Pb2Zn3S2Te3 (space group R3m) was studied in DFT (LDA), where its electron band mass equals 0.45 m_0.

Br1 F3 Pd1 Rb2 (space group Amm2) was studied in optB88-vdW (remark: doubtful), where its electron band mass equals 1.37 m_0.

Ag2 Cd1 Hf1 S2 Te2 (space group Fmm2) was studied in optB88-vdW (remark: doubtful), where its electron band mass equals 0.68 m_0.

Ba1 S3 Sn1 (space group C2/m) was studied in DFT-PBEsol, where its electron band mass equals 0.76 m_0.

Within MGGAC, Mg1 O1 Se1 (space group P2_13) (remark: doubtful) is found to have an electron band mass of 1.32 m_0.

Within r²SCAN+D3(BJ), Bi1 In1 S6 Sb2 (space group Cm) is found to have an electron band mass of 0.35 m_0.

Within DFT-HSE06, Au2InAlTe4 (space group I-4) is found to have an electron band mass of 0.05 m_0.

Within r²SCAN+D3(BJ), Al1 Ga2 O7 Sb1 (space group Cm) is found to have an electron band mass of 0.38 m_0.

Within AK13, Cs2 In1 Te2 Tl1 (space group Pm) (1/1 superlattice) (remark: doubtful) is found to have an electron band mass of 0.72 m_0.

Mg3ZnHg2O6 (space group Pm) was studied in r²SCAN+D3(BJ)-ATM (remark: doubtful), where its electron band mass equals 0.38 m_0.

Within r²SCAN-L, K3 Na2 Rb1 Sb2 (space group P3m1) is found to have an electron band mass of 0.15 m_0.

Within DFT-PBEsol, Li2InYSe4 (space group P2/m) is found to have an electron band mass of 0.43 m_0.

Ag2Ga2STe3 (space group C2) was studied in HISS+SOC, where its electron band mass equals 0.14 m_0.

Within SG4, Na1 O6 Pb1 Sc1 Ti1 (space group R3) is found to have an electron band mass of 1.04 m_0.

Within DFT-r2SCAN, Cs1 I6 In2 Y1 (space group R3) (remark: doubtful) is found to have an electron band mass of 2.38 m_0.

Within optPBE-vdW, GeBi4STe6 (space group P-3m1) is found to have an electron band mass of 0.22 m_0.